SiO2(101) (α-cristobalite, 4.9 single silanols/nm²), band of the bend of OH bonded to Si (the higher in wavenumber of 2 such; one mode per cell) at the reacting site after the step O-SiMe3* + ZnEt2 → O-ZnEt* + SiMe3Et (earlier: SiMe3(NMe2) binds at O-H and loses NMe2 as HNMe2), cell area 1.6 nm² by rev-vdW-DF2 (remark: such values missed their lab check in r2SCAN+rVV10; the product may have lower forms) -> harmonic wavenumber 973 cm-1